Calculated properties

crystal  symmetry  case  theory  remark  ΔE_sub [eV]
Fe3Pt2Ni3  P4mm  Ga substituting for Fe (next to 6 Fe, 2 Ni and 4 Pt), 1 in 12  DFT (PBEsol)  -  -0.76
In3Ga3P2As4  P3m1  Cd substituting for In (next to 4 P), 1 in 9  hybrid DFT (HSE06)  -  1.15
trigonal Sn2AsTe  P-3m1  Cl at the Te position (site 2 of 2), 1 out of 9  N12  doubtful: it includes the strain energy of another functional's geometry  -0.91
trigonal InSiTe3  P-31m  Li at the In position, 1 out of 6  r2SCAN+D3(BJ)  doubtful  0.38
hexagonal Sc5Si3  P6_3/mcm  Zr at the Sc position (8-fold site), 1 out of 30  MS1  doubtful: it includes the strain energy of another functional's geometry  0.13
tetragonal Cd2Hg2SeTe3  P-4m2  Ag at the Hg position, 1 out of 8  r2SCAN+D3(BJ)-ATM  doubtful: it includes the strain energy of another functional's geometry  0.56
ScMn4Al8  C2/m  Zn substituting for Al (12-fold site), 1 in 16  optB86b-vdW  doubtful: it includes the strain energy of another functional's geometry  0.63
L21 MnCo2Al  -  As at the Al position, 1 out of 8  DFT (PBEsol)  -  0.27